Q: What does DFT (PBE) give for sodium silicide (NaSi) (space group C2/c, #15) (+2.4% (001) biaxial strain, out-of-plane dimension fixed)?
A: The m_e* is 0.29 m0.

Q: What does DFT (PBE) give for ordered In0.2Ga0.4Al0.4N (space group Cm, #8)?
A: The m_e* is 0.19 m0.

Task: estimate the DFT-LDA result for lead tin titanium oxide (Pb2SnTiO6) (space group P21/c, #14) (biaxial ε_∥ = +3%, (001) plane).
Answer: m_e* 0.43 m0

Q: What does PBEsol+SOC give for indium aluminum antimonide (InAl2Sb3) (space group P3m1, #156)?
A: The m_e* is 0.04 m0.